First-principles data

MoN (space group Pnma), Ar interstitial defect (Ar$_\text{i}$), energetically most favorable site, Ar dislodges N and takes its place, 6 Mo and 9 N around Ar, host N moved off regular sites / r2SCAN / lowest of the three local vibrational mode energies of Ar (host atoms fixed): 35 meV / second-lowest of the three local vibrational mode energies of Ar (host atoms fixed): 35 meV / vibrational quantum hν of Ar in a rigid host (stiffest of three modes): 37 meV